{"compound": "hexagonal MoNbSe4", "space_group": "P-6m2, hexagonal", "system": "Mo-site vanadium, 1 in 4", "method": "optB88-vdW", "remark": "doubtful: it includes the strain energy of another functional's geometry", "substitution energy [eV]": -0.03}
{"compound": "orthorhombic Al2Li3Pd3", "space_group": "Pmm2, orthorhombic", "system": "Ag_Pd defect (site 1 of 2), 1 in 12", "method": "SevenNet-0 (machine-learned potential)", "substitution energy [eV]": 1.02}